Computed values

r2SCAN gives the Cu-decorated Σ9 [1-10] (221) symmetrical tilt GB in CsCl-type NiAl (Cu on Ni sites) (segregant areal density 1.35 nm^-2) (remark: a lower structure may exist) a smallest distance between an copper atom and any nickel atom of 2.39 Å, a smallest distance between an copper atom and any aluminum atom of 2.42 Å, a Bader charge of the Cu solute of -1.25 e and a segregation-induced normal expansion of the grain boundary, relative to the undecorated boundary of 0.02 Å.